First-principles data

orthorhombic PbPdPt₂O₆ (space group Cmmm) | LAK | volume: 13.0 Å³ per atom
triclinic C₇H₉NO₂Se (space group P1), uniaxial ε_[001] = +2.4%, ε⊥ = 0 | HSE06+D3 (remark: doubtful: a control may not isolate what it is meant to, or may not be quite as described) | computed band gap: 5.22 eV
Ba3InO4F (space group I4/mcm) | PBEsol | formation energy: -2.59 eV per atom
Mg6SnSiNF (space group F-43m) | vdW-DF3-opt1 | formation energy: -0.76 eV per atom
tetragonal Cu₃BS₄ (space group I4̄2m) | HSE06 | density of states within about 0.2 eV of the Fermi level: 0.510 states/eV per atom
Hf5Se4 (space group I4/m) | optB88-vdW | formation energy: -0.96 eV per atom
tetragonal Ti₂WAl₂ (space group P4/mbm) | r2SCAN | formation energy: -0.18 eV per atom
orthorhombic Al₄N₂PAs (space group Pmm2) | r2SCAN+D3(BJ) (remark: doubtful: the gap is so narrow that the bands may be crossed or inverted) | computed band gap: 0.11 eV